At the PBEsol level, the (11-20) surface of cesium lead thallium bromide (CsPbTlBr<sub>6</sub>) (No. 149) (3.8 Å thick) shows a calculated smallest direct gap of 1.869 eV. At the PBEsol level, the Hf-Ta-Ni compound Hf<sub>2</sub>TaNi (No. 123) shows a volume of 17.5 Å³ per atom.